Computed values

(cyclopentadienyl)tris(dimethylamido)hafnium adsorbed on a full inhibitor layer of butyltrihydroxysilane (bound by Si(nBu)(OH)3 + NH2* → SiC4H11O3* + NH3; 3.4 per nm²) on amorphous Si3N4 surface with 4.3 NH2 nm⁻² and 4.3 NH nm⁻² (1.16 nm² cell) was studied in ωB97M-V//r²SCAN+rVV10 (remark: not checked against measurements; one patch of a glass that a learned potential made; the slab has a lower form), where its energy change on adsorption of the intact molecule (negative if bound) equals -0.90 eV.
Within rev-vdW-DF2//r²SCAN+rVV10, bis(ethylbenzene)molybdenum adsorbed on amorphous SiO2 surface bearing 4.1 OH groups per nm² (1.45 nm² cell) (remark: not checked against measurements; one patch of a glass that a learned potential made; the slab has a lower form) is found to have an energy change on adsorption of the intact molecule (negative if bound) of -1.07 eV.
Within r²SCAN+rVV10, trichloro(cyclopentadienyl)hafnium adsorbed on a full inhibitor layer of (dimethylamino)trimethylsilane (bound by SiMe3(NMe2) → SiC5H14N* + ½ H2; 1.9 per nm²) on bare Ru(0001) (1.57 nm² cell) (remark: not checked against measurements; it binds more strongly between the inhibitors) is found to have an energy change on adsorption of the intact molecule (negative if bound) of -0.50 eV.
Mo(CO)6 adsorbed on a full inhibitor layer of isopropanol (bound by iPrOH → C3H7O* + ½ H2; 4.0 per nm²) on W (110), bare (1.48 nm² cell) was studied in r²SCAN+rVV10 (remark: not checked against measurements; it binds more strongly between the inhibitors), where its energy change on adsorption of the intact molecule (negative if bound) equals -0.46 eV.